Simulation summary

At the HISS level, C on O's site near the interface of amorphous SiO2 on amorphous InGaZnO4 (model 2) (3.4 Å into the amorphous InGaZnO4 from interface 2) (remark: one site in one model; one charge is only metastable; the glass itself may hold the carrier; includes a wider rearrangement of the stack; its depth differs with its charge; the same calculation in HSE06 missed its lab check) shows a transition level above valence band of amorphous InGaZnO4 (+4/+3) of 4.46 eV. According to r2SCAN meta-GGA, V_Ga close to the interface of amorphous Al2O3 deposited on amorphous InGaZnO4 (2.2 Å into the amorphous InGaZnO4 from interface 1) (remark: one site in one model; the glass itself may hold the carrier; includes a wider rearrangement of the stack; the same calculation in HSE06 missed its lab check) has a transition level above valence band of amorphous InGaZnO4 (+3/+1) of 0.12 eV and a transition level above valence band of amorphous InGaZnO4 (+1/0) of 0.75 eV. According to r2SCAN meta-GGA, C_O + F near the interface of amorphous HfO2 on amorphous InGaZnO4 (6.1 Å into the amorphous InGaZnO4 from interface 1) (remark: one site in one model; a metastable level in HSE06; includes a wider rearrangement of the stack; the same calculation in HSE06 missed its lab check) has a transition level above valence band of amorphous InGaZnO4 (+4/+3) of 0.05 eV.